Relaxed structures from a DFT study of HCOO adsorbed on Ru(10-15) precovered with 2.4 Me-amd per nm²

They can include metastable forms and reference structures, such as a clean host or a free molecule. Learned potentials proposed many of the starting structures, and made any amorphous part.

A slab (C17H37N8O2Ru100), relaxed in rev-vdW-DF2 with the first 50 atoms held:
164
Lattice="14.2115 0 0 -6.4626 11.9131 0 0 0 25" pbc="T T F"
Ru 7.378 0.919 6
Ru 6.086 3.301 6
Ru 4.793 5.684 6
Ru 3.501 8.067 6
Ru 2.208 10.449 6
Ru 0.273 0.148 6.134
Ru -1.02 2.53 6.134
Ru -2.312 4.913 6.134
Ru -3.605 7.296 6.134
Ru -4.897 9.678 6.134
Ru 4.793 1.058 6.803
Ru 3.501 3.441 6.803
Ru 2.208 5.824 6.803
Ru 0.916 8.206 6.803
Ru -0.377 10.589 6.803
Ru 11.899 0.287 6.937
Ru 10.607 2.67 6.937
Ru 9.314 5.053 6.937
Ru 8.022 7.435 6.937
Ru 6.729 9.818 6.937
Ru 2.208 1.198 7.607
Ru 0.916 3.581 7.607
Ru -0.377 5.963 7.607
Ru -1.669 8.346 7.607
Ru -2.962 10.729 7.607
Ru 9.314 0.427 7.741
Ru 8.022 2.81 7.741
Ru 6.729 5.192 7.741
Ru 5.437 7.575 7.741
Ru 4.144 9.957 7.741
Ru -0.377 1.338 8.411
Ru -1.669 3.72 8.411
Ru -2.962 6.103 8.411
Ru -4.254 8.485 8.411
Ru -5.547 10.868 8.411
Ru 6.729 0.567 8.544
Ru 5.437 2.949 8.544
Ru 4.144 5.332 8.544
Ru 2.852 7.714 8.544
Ru 1.559 10.097 8.544
Ru 11.25 1.477 9.214
Ru 9.957 3.86 9.214
Ru 8.665 6.242 9.214
Ru 7.372 8.625 9.214
Ru 6.08 11.008 9.214
Ru 4.144 0.706 9.348
Ru 2.852 3.089 9.348
Ru 1.559 5.471 9.348
Ru 0.267 7.854 9.348
Ru -1.026 10.237 9.348
Ru 8.663 1.612 10.02
Ru 7.37 3.999 10.021
Ru 6.092 6.395 10.034
Ru 4.804 8.775 10.047
Ru 3.519 11.15 10.035
Ru 1.569 0.851 10.126
Ru 0.275 3.233 10.113
Ru -1.017 5.625 10.129
Ru -2.317 8.002 10.134
Ru -3.596 10.384 10.133
Ru 6.075 1.757 10.765
Ru 4.785 4.137 10.777
Ru 3.486 6.521 10.761
Ru 2.193 8.905 10.784
Ru 0.909 11.293 10.765
Ru 13.17 0.993 10.931
Ru 11.883 3.359 10.936
Ru 10.593 5.73 10.931
Ru 9.297 8.118 10.931
Ru 8.013 10.513 10.939
Ru 3.483 1.893 11.641
Ru 2.186 4.266 11.645
Ru 0.883 6.641 11.648
Ru -0.41 9.041 11.637
Ru -1.677 11.421 11.635
Ru 10.579 1.137 11.721
Ru 9.281 3.481 11.729
Ru 8.011 5.858 11.727
Ru 6.655 8.229 11.85
Ru 5.365 10.627 11.861
Ru 0.885 2.029 12.334
Ru -0.415 4.413 12.327
Ru -1.711 6.762 12.328
Ru -4.287 11.584 12.34
Ru -3.011 9.177 12.4
Ru 7.919 1.233 12.484
Ru 6.658 3.588 12.471
Ru 5.337 5.975 12.468
Ru 4.02 8.343 12.478
Ru 2.737 10.771 12.476
Ru 12.632 2.269 13.14
Ru 11.286 4.549 13.13
Ru 9.966 6.944 13.096
Ru 8.677 9.35 13.101
Ru 7.439 11.776 13.078
Ru 1.572 8.571 13.215
Ru 5.429 1.364 13.298
Ru 4.168 3.832 13.298
Ru 2.819 6.157 13.294
Ru 0.29 10.94 13.298
N 6.976 8.515 13.945
N 5.915 10.717 13.969
H 7.092 6.458 14.337
H 10.788 0.088 14.451
C 6.894 9.819 14.485
O -2.59 9.266 14.559
H 8.867 4.705 14.811
C 6.942 7.395 14.901
C 4.944 11.238 14.945
H 3.092 1.903 14.95
N 10.814 3.996 15.044
N 4.793 0.689 15.134
O -3.885 7.478 15.111
N 12.596 2.526 15.189
H 6.354 3.449 15.28
N 4.438 4.283 15.306
N 2.611 5.708 15.279
H 0.748 6.65 15.265
H 4.289 10.413 15.282
N 0.002 10.996 15.317
H 0.117 1.372 15.371
H 5.951 7.361 15.39
C -3.083 8.437 15.365
H 2.763 0.302 15.635
C 3.488 1.138 15.628
C 9.547 4.439 15.632
H 1.703 9.831 15.626
H 7.734 7.463 15.663
C 11.654 3.264 15.789
C -1.048 11.643 15.839
H 5.429 11.698 15.82
C 7.283 9.98 15.945
C -0.528 1.997 16.007
C 5.635 3.831 16.019
C 3.53 5.012 15.967
C 1.467 6.262 16
H 8.226 9.454 16.147
H 9.069 3.629 16.21
C 0.782 10.101 16.167
H 7.443 11.04 16.178
H 9.673 5.332 16.268
H 0.103 2.812 16.415
H -2.798 8.547 16.434
H 0.237 9.164 16.388
H 3.545 1.572 16.645
H 6.115 4.656 16.575
H 0.948 5.489 16.597
H 6.512 9.582 16.631
H 5.424 3.003 16.719
H 1.758 7.088 16.676
H 13.322 1.386 16.853
H 1.077 10.577 17.119
H -2.634 11.005 17.137
C -1.575 11.294 17.211
C 11.564 3.281 17.296
C 3.504 5.061 17.475
H 11.309 2.284 17.694
H -1.674 3.56 17.727
H 10.819 3.997 17.651
H -1.028 10.469 17.673
H 2.566 4.619 17.848
H 3.53 6.101 17.836
H 4.937 0.25 17.886
H 4.335 4.514 17.927

A slab (C17H37N8O2Ru100), relaxed in rev-vdW-DF2 with the first 50 atoms held:
164
Lattice="14.2115 0 0 -6.4626 11.9131 0 0 0 25" pbc="T T F"
Ru 7.378 0.919 6
Ru 6.086 3.301 6
Ru 4.793 5.684 6
Ru 3.501 8.067 6
Ru 2.208 10.449 6
Ru 0.273 0.148 6.134
Ru -1.02 2.53 6.134
Ru -2.312 4.913 6.134
Ru -3.605 7.296 6.134
Ru -4.897 9.678 6.134
Ru 4.793 1.058 6.803
Ru 3.501 3.441 6.803
Ru 2.208 5.824 6.803
Ru 0.916 8.206 6.803
Ru -0.377 10.589 6.803
Ru 11.899 0.287 6.937
Ru 10.607 2.67 6.937
Ru 9.314 5.053 6.937
Ru 8.022 7.435 6.937
Ru 6.729 9.818 6.937
Ru 2.208 1.198 7.607
Ru 0.916 3.581 7.607
Ru -0.377 5.963 7.607
Ru -1.669 8.346 7.607
Ru -2.962 10.729 7.607
Ru 9.314 0.427 7.741
Ru 8.022 2.81 7.741
Ru 6.729 5.192 7.741
Ru 5.437 7.575 7.741
Ru 4.144 9.957 7.741
Ru -0.377 1.338 8.411
Ru -1.669 3.72 8.411
Ru -2.962 6.103 8.411
Ru -4.254 8.485 8.411
Ru -5.547 10.868 8.411
Ru 6.729 0.567 8.544
Ru 5.437 2.949 8.544
Ru 4.144 5.332 8.544
Ru 2.852 7.714 8.544
Ru 1.559 10.097 8.544
Ru 11.25 1.477 9.214
Ru 9.957 3.86 9.214
Ru 8.665 6.242 9.214
Ru 7.372 8.625 9.214
Ru 6.08 11.008 9.214
Ru 4.144 0.706 9.348
Ru 2.852 3.089 9.348
Ru 1.559 5.471 9.348
Ru 0.267 7.854 9.348
Ru -1.026 10.237 9.348
Ru 8.668 1.619 10.023
Ru 7.378 4.003 10.025
Ru 6.088 6.382 10.021
Ru 4.786 8.763 10.008
Ru 3.498 11.156 10.015
Ru 1.571 0.852 10.133
Ru 0.279 3.231 10.116
Ru -1.015 5.626 10.127
Ru -2.312 8.001 10.131
Ru -3.597 10.385 10.133
Ru 6.076 1.757 10.767
Ru 4.789 4.143 10.778
Ru 3.498 6.524 10.761
Ru 2.199 8.909 10.781
Ru 0.914 11.296 10.764
Ru 13.181 0.973 10.949
Ru 11.887 3.361 10.937
Ru 10.594 5.734 10.934
Ru 9.295 8.143 10.949
Ru 7.999 10.513 10.948
Ru 0.901 6.651 11.65
Ru -0.399 9.043 11.644
Ru -1.682 11.424 11.644
Ru 10.594 1.122 11.721
Ru 3.485 1.889 11.652
Ru 9.286 3.487 11.736
Ru 2.193 4.269 11.655
Ru 8.004 5.883 11.738
Ru 6.701 8.264 11.714
Ru 5.403 10.645 11.705
Ru 0.887 2.019 12.335
Ru -0.402 4.429 12.318
Ru -1.695 6.755 12.323
Ru -4.337 11.553 12.346
Ru -3.003 9.181 12.388
Ru 7.932 1.238 12.483
Ru 6.673 3.598 12.469
Ru 5.373 6.022 12.467
Ru 4.072 8.372 12.472
Ru 2.78 10.772 12.472
Ru 12.654 2.279 13.148
Ru 11.306 4.556 13.124
Ru 9.987 6.952 13.11
Ru 8.627 9.36 13.13
Ru 7.384 11.702 13.139
Ru 1.61 8.587 13.213
Ru 5.438 1.371 13.293
Ru 4.19 3.849 13.292
Ru 2.856 6.177 13.289
Ru 0.31 10.946 13.295
O -2.586 9.361 14.518
H 11.46 0.633 14.636
H 8.187 6.953 14.695
N 7.548 8.951 14.831
N 6.393 10.981 14.806
H 3.134 1.922 14.97
H 8.963 4.582 14.951
N 4.837 0.714 15.142
N 10.976 4.059 15.08
O -3.585 7.399 15.083
N -1.344 2.734 15.171
H 0.463 1.69 15.26
H 6.336 3.234 15.274
N 4.557 4.342 15.279
N 2.784 5.835 15.304
H 6.551 7.128 15.319
C 7.56 7.579 15.346
C -2.92 8.454 15.325
C 6.605 9.765 15.33
N 0.076 11.053 15.321
H 4.309 11.051 15.264
C 5.206 11.694 15.294
H 0.897 6.722 15.367
H 1.833 9.978 15.629
H 2.821 0.332 15.696
C 3.543 1.169 15.655
C 9.723 4.439 15.733
C 11.935 3.451 15.799
C -0.172 2.292 15.923
C -0.974 11.694 15.854
C 5.749 3.848 15.97
C 3.747 5.165 15.957
H 4.853 8.744 16.04
C 1.712 6.475 16.064
C 0.918 10.229 16.185
H 11.812 0.169 16.32
H 0.426 3.15 16.284
H 6.391 4.679 16.318
H 9.816 5.384 16.293
H 9.364 3.639 16.405
H 7.977 7.522 16.368
H -2.6 8.585 16.381
H 2.042 7.412 16.549
H 0.422 9.281 16.462
C 5.729 9.274 16.461
H 3.623 1.624 16.66
H -0.445 1.663 16.79
H 5.495 3.217 16.841
H 1.297 5.802 16.836
H 6.265 8.574 17.11
H 5.358 10.099 17.077
H 1.214 10.76 17.108
H -2.524 11.07 17.199
C -1.465 11.364 17.242
C 11.975 3.592 17.301
C 3.959 5.357 17.439
H -1.241 3.94 17.616
H 4.975 5.742 17.624
H 11.233 4.311 17.661
H -0.902 10.548 17.703
H 11.8 2.625 17.8
H 5.06 0.331 17.904
H 3.247 6.064 17.872
H 3.879 4.402 17.982

A slab (C17H37N8O2Ru100), relaxed in rev-vdW-DF2 with the first 50 atoms held:
164
Lattice="14.2115 0 0 -6.4626 11.9131 0 0 0 25" pbc="T T F"
Ru 7.378 0.919 6
Ru 6.086 3.301 6
Ru 4.793 5.684 6
Ru 3.501 8.067 6
Ru 2.208 10.449 6
Ru 0.273 0.148 6.134
Ru -1.02 2.53 6.134
Ru -2.312 4.913 6.134
Ru -3.605 7.296 6.134
Ru -4.897 9.678 6.134
Ru 4.793 1.058 6.803
Ru 3.501 3.441 6.803
Ru 2.208 5.824 6.803
Ru 0.916 8.206 6.803
Ru -0.377 10.589 6.803
Ru 11.899 0.287 6.937
Ru 10.607 2.67 6.937
Ru 9.314 5.053 6.937
Ru 8.022 7.435 6.937
Ru 6.729 9.818 6.937
Ru 2.208 1.198 7.607
Ru 0.916 3.581 7.607
Ru -0.377 5.963 7.607
Ru -1.669 8.346 7.607
Ru -2.962 10.729 7.607
Ru 9.314 0.427 7.741
Ru 8.022 2.81 7.741
Ru 6.729 5.192 7.741
Ru 5.437 7.575 7.741
Ru 4.144 9.957 7.741
Ru -0.377 1.338 8.411
Ru -1.669 3.72 8.411
Ru -2.962 6.103 8.411
Ru -4.254 8.485 8.411
Ru -5.547 10.868 8.411
Ru 6.729 0.567 8.544
Ru 5.437 2.949 8.544
Ru 4.144 5.332 8.544
Ru 2.852 7.714 8.544
Ru 1.559 10.097 8.544
Ru 11.25 1.477 9.214
Ru 9.957 3.86 9.214
Ru 8.665 6.242 9.214
Ru 7.372 8.625 9.214
Ru 6.08 11.008 9.214
Ru 4.144 0.706 9.348
Ru 2.852 3.089 9.348
Ru 1.559 5.471 9.348
Ru 0.267 7.854 9.348
Ru -1.026 10.237 9.348
Ru 8.668 1.619 10.023
Ru 7.378 4.003 10.025
Ru 6.088 6.382 10.021
Ru 4.786 8.763 10.008
Ru 3.499 11.156 10.015
Ru 1.571 0.852 10.133
Ru 0.279 3.231 10.116
Ru -1.015 5.626 10.127
Ru -2.312 8.001 10.131
Ru -3.597 10.385 10.133
Ru 6.076 1.757 10.767
Ru 4.789 4.143 10.778
Ru 3.498 6.524 10.761
Ru 2.199 8.91 10.781
Ru 0.915 11.296 10.764
Ru 13.182 0.973 10.949
Ru 11.887 3.361 10.937
Ru 10.594 5.734 10.934
Ru 9.295 8.143 10.949
Ru 7.999 10.513 10.948
Ru 0.901 6.651 11.649
Ru -0.399 9.043 11.644
Ru -1.682 11.425 11.645
Ru 10.594 1.122 11.721
Ru 3.486 1.889 11.652
Ru 9.286 3.487 11.737
Ru 2.194 4.27 11.654
Ru 8.005 5.883 11.738
Ru 6.701 8.264 11.714
Ru 5.403 10.645 11.705
Ru 0.888 2.02 12.335
Ru -0.402 4.429 12.319
Ru -1.694 6.755 12.323
Ru -4.337 11.553 12.346
Ru -3.003 9.182 12.387
Ru 7.932 1.239 12.483
Ru 6.671 3.599 12.47
Ru 5.372 6.022 12.468
Ru 4.072 8.37 12.472
Ru 2.781 10.772 12.472
Ru 12.654 2.278 13.148
Ru 11.306 4.555 13.125
Ru 9.988 6.952 13.11
Ru 8.627 9.36 13.13
Ru 7.384 11.702 13.138
Ru 1.61 8.587 13.212
Ru 5.44 1.371 13.296
Ru 4.188 3.85 13.292
Ru 2.857 6.178 13.289
Ru 0.311 10.945 13.295
O -2.584 9.361 14.517
H 11.46 0.631 14.636
H 8.189 6.953 14.693
N 7.55 8.951 14.831
N 6.395 10.98 14.806
H 3.129 1.903 14.966
H 8.97 4.594 14.956
N 4.841 0.71 15.143
N 10.981 4.061 15.082
O -3.581 7.399 15.082
N -1.341 2.732 15.17
H 6.433 3.451 15.209
H 0.464 1.685 15.257
N 4.535 4.33 15.284
N 2.752 5.813 15.3
H 6.556 7.127 15.326
C 7.565 7.578 15.347
C -2.916 8.454 15.324
C 6.608 9.765 15.331
H 4.311 11.048 15.266
N 0.082 11.052 15.322
C 5.207 11.693 15.294
H 0.971 6.898 15.358
H 1.84 9.973 15.626
H 2.826 0.31 15.688
C 3.541 1.154 15.652
C 9.73 4.444 15.737
C 11.938 3.45 15.8
C -0.171 2.286 15.921
C -0.968 11.691 15.855
C 5.746 3.861 15.963
C 3.69 5.115 15.963
H 4.853 8.751 16.043
C 1.699 6.475 16.065
C 0.927 10.229 16.185
H 11.814 0.168 16.32
H 0.429 3.143 16.285
H 9.827 5.387 16.301
H 9.366 3.644 16.406
H 7.988 7.522 16.367
H -2.594 8.585 16.38
H 6.264 4.682 16.49
H 0.431 9.284 16.47
C 5.733 9.275 16.463
H 3.611 1.608 16.658
H 5.537 3.048 16.681
H 1.152 5.764 16.713
H 2.089 7.295 16.697
H -0.445 1.656 16.788
H 6.268 8.571 17.109
H 5.368 10.101 17.082
H 1.23 10.764 17.104
H -2.513 11.057 17.201
C -1.457 11.362 17.245
C 11.979 3.587 17.302
C 3.785 5.253 17.463
H -1.236 3.929 17.619
H 11.239 4.308 17.663
H 4.119 6.268 17.738
H -0.887 10.553 17.709
H 11.799 2.619 17.799
H 5.058 0.331 17.903
H 4.478 4.532 17.905
H 2.799 5.107 17.926

A slab (C17H37N8O2Ru100), relaxed in rev-vdW-DF2 with the first 50 atoms held:
164
Lattice="14.2115 0 0 -6.4626 11.9131 0 0 0 25" pbc="T T F"
Ru 7.378 0.919 6
Ru 6.086 3.301 6
Ru 4.793 5.684 6
Ru 3.501 8.067 6
Ru 2.208 10.449 6
Ru 0.273 0.148 6.134
Ru -1.02 2.53 6.134
Ru -2.312 4.913 6.134
Ru -3.605 7.296 6.134
Ru -4.897 9.678 6.134
Ru 4.793 1.058 6.803
Ru 3.501 3.441 6.803
Ru 2.208 5.824 6.803
Ru 0.916 8.206 6.803
Ru -0.377 10.589 6.803
Ru 11.899 0.287 6.937
Ru 10.607 2.67 6.937
Ru 9.314 5.053 6.937
Ru 8.022 7.435 6.937
Ru 6.729 9.818 6.937
Ru 2.208 1.198 7.607
Ru 0.916 3.581 7.607
Ru -0.377 5.963 7.607
Ru -1.669 8.346 7.607
Ru -2.962 10.729 7.607
Ru 9.314 0.427 7.741
Ru 8.022 2.81 7.741
Ru 6.729 5.192 7.741
Ru 5.437 7.575 7.741
Ru 4.144 9.957 7.741
Ru -0.377 1.338 8.411
Ru -1.669 3.72 8.411
Ru -2.962 6.103 8.411
Ru -4.254 8.485 8.411
Ru -5.547 10.868 8.411
Ru 6.729 0.567 8.544
Ru 5.437 2.949 8.544
Ru 4.144 5.332 8.544
Ru 2.852 7.714 8.544
Ru 1.559 10.097 8.544
Ru 11.25 1.477 9.214
Ru 9.957 3.86 9.214
Ru 8.665 6.242 9.214
Ru 7.372 8.625 9.214
Ru 6.08 11.008 9.214
Ru 4.144 0.706 9.348
Ru 2.852 3.089 9.348
Ru 1.559 5.471 9.348
Ru 0.267 7.854 9.348
Ru -1.026 10.237 9.348
Ru 8.665 1.616 10.02
Ru 7.383 4.009 10.023
Ru 6.09 6.387 10.022
Ru 4.788 8.765 10.021
Ru 3.5 11.147 10.027
Ru 1.57 0.854 10.119
Ru 0.276 3.238 10.111
Ru -1.017 5.621 10.122
Ru -2.316 7.994 10.116
Ru -3.598 10.38 10.119
Ru 6.079 1.753 10.774
Ru 4.792 4.143 10.772
Ru 3.504 6.521 10.774
Ru 2.212 8.915 10.788
Ru 0.915 11.29 10.786
Ru 13.175 0.984 10.94
Ru 11.893 3.359 10.941
Ru 10.599 5.733 10.95
Ru 9.304 8.127 10.938
Ru 8.002 10.51 10.927
Ru 3.478 1.892 11.635
Ru 2.193 4.275 11.644
Ru 0.898 6.649 11.647
Ru -0.403 9.033 11.635
Ru -1.707 11.433 11.641
Ru 10.599 1.122 11.713
Ru 9.286 3.483 11.721
Ru 8.008 5.891 11.735
Ru 6.708 8.261 11.747
Ru 5.426 10.646 11.706
Ru 0.888 2.03 12.33
Ru -0.424 4.419 12.336
Ru -1.695 6.785 12.332
Ru -2.989 9.183 12.32
Ru -4.306 11.557 12.325
Ru 7.92 1.269 12.475
Ru 6.696 3.604 12.464
Ru 5.371 6.012 12.471
Ru 4.084 8.353 12.471
Ru 2.796 10.771 12.554
Ru 12.64 2.256 13.147
Ru 11.28 4.539 13.131
Ru 10.038 7.026 13.147
Ru 8.715 9.341 13.12
Ru 7.432 11.746 13.082
Ru 0.253 10.944 13.244
Ru 5.414 1.415 13.291
Ru 4.217 3.821 13.278
Ru 2.859 6.162 13.26
Ru 1.539 8.489 13.258
H 5.185 11.364 14.335
N 3.139 11.045 14.627
H 8.837 5.023 14.723
N 10.578 3.874 14.948
H -2.874 11.508 14.858
N 4.421 1.503 15.123
H -1.984 6.532 15.086
C 4.51 10.928 15.094
N 12.308 2.342 15.169
N -3.845 7.492 15.151
N 8.739 9.144 15.163
H 4.799 9.865 15.213
H 7.286 10.64 15.214
N 0.894 11.013 15.163
N 4.77 3.776 15.263
H 5.699 5.64 15.32
O 2.544 6.187 15.348
C 9.268 4.311 15.438
O 1.531 8.215 15.359
H 2.463 0.799 15.51
H -0.062 1.418 15.479
H 8.567 3.458 15.511
H -1.079 10.483 15.537
C 2.173 11.012 15.548
C 3.51 0.444 15.552
C 11.254 2.985 15.691
C -2.667 6.954 15.837
C 9.603 8.362 15.824
C 4.461 2.627 15.866
C 1.978 7.167 15.911
C 7.868 10.027 15.926
C 5.283 4.909 16.028
H 4.687 11.457 16.044
C 13.264 1.697 16.068
C -0.17 10.719 16.109
H 9.335 4.81 16.423
H -2.121 7.739 16.389
H 12.866 0.777 16.533
H -2.922 6.136 16.535
H 7.135 9.469 16.539
H 3.72 0.083 16.576
H 4.489 5.416 16.598
H -5.781 10.72 16.579
H 6.091 4.593 16.712
H 0.062 9.833 16.724
H -0.401 11.583 16.758
H -0.618 2.383 16.87
H 1.86 7.103 17.013
C 2.519 10.948 17.017
H 9.751 2.379 17.1
C 10.8 2.714 17.105
H 3.091 10.033 17.238
C 4.106 2.576 17.33
C -4.478 8.498 17.323
H 3.144 11.804 17.31
H 3.017 2.446 17.438
H 11.404 1.945 17.594
H -3.866 9.38 17.587
H 1.625 10.956 17.646
H 10.839 3.628 17.72
H 4.592 1.727 17.834
H 4.384 3.501 17.844
H -4.008 7.617 17.772
H 8.75 8.637 17.789
